First-principles data

Compound	System	Theory	Remark	Result
monoclinic InGa3N4(010) [wurtzite (11-20)]/orthorhombic InGaN2(100) [wurtzite (11-20)] heterojunction	-	r2SCAN+rVV10 with HSE06 band edges	-	valence band offset of InGa3N4 with respect to InGaN2 -0.08 eV; conduction band offset of InGa3N4 with respect to InGaN2 0.51 eV
hexagonal WS2(0001)/hexagonal AgCoO2(0001) heterojunction	-	r2SCAN+rVV10 with HSE06 band edges	-	valence band offset of WS2 with respect to AgCoO2 0.17 eV; conduction band offset of WS2 with respect to AgCoO2 -1.12 eV
I4/m Nb5Te4(110) on I4/mmm WSi2(101)	-	r2SCAN+rVV10	-	separation work 1.16 J/m2; shortest distance across the interface 2.65 Å; work function difference (Nb5Te4 minus WSi2) -1.15 eV
orthorhombic Si2CN4(100)/SiC(110) (F-43m) heterojunction	-	r2SCAN+rVV10 with HSE06 band edges	-	valence band offset of Si2CN4 with respect to SiC -0.69 eV; conduction band offset of Si2CN4 with respect to SiC 2.85 eV
CoAl(110)/Ti-terminated Ti3SiC2(0001) interface	-	r2SCAN+rVV10	-	ideal work of separation (W_sep) 4.64 J/m2; work of adhesion (lesser of the work of separation and twice the metal surface energy) 4.64 J/m2; separation between the metal and substrate slabs 2.32 Å
Si→Se substitution at the PtSi(001)/Si(001) junction interface	0.84×10¹⁴ per cm²	HSE06	an idealized interface; the same calculation in r2SCAN failed its lab check	Schottky barrier height for electrons 0.62 eV; p-type Schottky barrier height 0.53 eV
cubic Fe(110)/monoclinic XeF4(10-2)	-	r2SCAN+rVV10	this method failed a lab check: work of separation	separation work 4.13 J/m2
Fm-3m PtIn2(111) on P63/mmc YSF(0001)	-	r2SCAN+rVV10	-	shortest distance across the interface 2.28 Å; interface dipole Δ -0.72 eV
γ-Ca2GeO4(010)/tetragonal CuAlS2(101)	-	r2SCAN+rVV10	-	separation work 1.73 J/m2; shortest distance across the interface 1.75 Å; interface dipole Δ -2.75 eV
Mn3Si/a-Al2O3 stack	-	r2SCAN	a learned potential made the glass; this method failed a lab check: effective work function on HfO₂	EWF 4.183 eV
interface between a-Sr0.9Ta0.1O1.15 and 4H-SiC	-	dielectric-dependent PBE0	a learned potential made the glass	theoretical gate dielectric bandgap 4.391 eV
junction between InSb and InxAl1−xSb (x = 0.8125) on a (110) InSb substrate	-	HSE06 + SOC	-	conduction band offset of In0.8125Al0.1875Sb with respect to InSb 0.144 eV; valence band offset of InSb with respect to In0.8125Al0.1875Sb 0.054 eV; theoretical band gap Eg of InSb 0.077 eV; theoretical band gap Eg of In0.8125Al0.1875Sb 0.275 eV
trigonal Hf2N2S(0001)/rhombohedral MgAl2Se4(0001) heterojunction	-	r2SCAN+rVV10 with HSE06 band edges	-	valence band offset of Hf2N2S with respect to MgAl2Se4 -0.64 eV; conduction band offset of Hf2N2S with respect to MgAl2Se4 -0.85 eV
tetragonal Mo5Si3(110)/TiO2(100) (P4_2/mnm)	-	r2SCAN+rVV10 with HSE06 band edges	this method failed a lab check: a barrier's change between two metals on one substrate	n-type Schottky barrier height 0.46 eV; p-type Schottky barrier height 2.91 eV
cubic InSb(100)/cubic BaSnO3(100)	-	r2SCAN+rVV10	-	separation work 1.05 J/m2; shortest distance across the interface 2.16 Å; interface dipole Δ 0.34 eV
tetragonal Sn(110)/orthorhombic LaOS(111)	-	r2SCAN+rVV10	this method failed a lab check: work of separation	separation work 0.51 J/m2
ferroelectric orthorhombic HfO2(110)/cubic RuAl(110)	-	r2SCAN+rVV10	an idealized interface; this method failed its lab check	high-frequency (clamped-ion) inverse interface capacitance -0.4 m²/F; interface contribution to EOT (frozen ions) -0.1 Å
trigonal Co2AlSi2(01-11)/TaN(10-11) (P-62m)	-	r2SCAN+rVV10	-	separation work 2.81 J/m2; shortest distance across the interface 1.77 Å; work function difference (Co2AlSi2 minus TaN) 0.44 eV
interface between a-Zn0.6Zr0.4O0.85N0.37 and InGaAs2	-	r2SCAN with hybrid band edges	a learned potential made the glass; this method failed its lab check	electron tunneling barrier 1.586 eV; hole tunneling barrier 1.257 eV
BL TiBr2	-	r2SCAN+rVV10	-	interfacial work of separation 0.203 J/m2; shear stiffness Ks 11.1 GPa/nm; interlayer gap d_gap (nucleus to nucleus) 3.195 Å
cubic TaC(100)/tetragonal ScVO4(110)	-	r2SCAN+rVV10 with HSE06 band edges	this method failed a lab check: a barrier's change between two metals on one substrate	n-type Schottky barrier height 0.42 eV; p-type Schottky barrier height 3.72 eV
ZrSe3/GaS van der Waals heterostructure	-	HSE06 with r2SCAN's spin-orbit shift	-	theoretical band gap Eg of GaS 3.297 eV; theoretical band gap Eg of ZrSe3 1.222 eV
interface between Ta2C and AlN(10-10)	-	r2SCAN	-	interface energy per unit area 2.14 J/m2
tetragonal ZnGeAs2(100)/cubic AlP(100) heterojunction, fit 2	-	r2SCAN+rVV10 with dielectric-dependent hybrid r2SCAN band edges	not checked against measurements	valence band offset of ZnGeAs2 with respect to AlP 1.28 eV; conduction band offset of ZnGeAs2 with respect to AlP -0.29 eV